Computed values

[r²SCAN+rVV10] bilayer of α-In2Se3-type In2Te3 (fourfold side up) on α-In2Se3-type In2Te3 (fourfold side down) with its upper layer shifted 5/6 of the cell's long diagonal from AbBcA AbCcA stacking, sites lettered from the bottom, anions in capitals, AbBcA BcAaB is at 1/3 (remark: not checked against measurements; a layer's own planes slip at some shifts, so it may keep its form only by symmetry): energy of this stacking minus that of AbBcA BcAaB stacking = 77.76 meV per unit cell, interlayer gap Δz between the interfacial atomic planes = 3.636 angstrom